First-principles data

| Crystal | Symmetry | Functional | Mean shortest distance from Sn to any other atom [Å] |
|---|---|---|---|
| ordered Sn₂.₅Si₀.₅C | Pm | r2SCAN | 2.388 |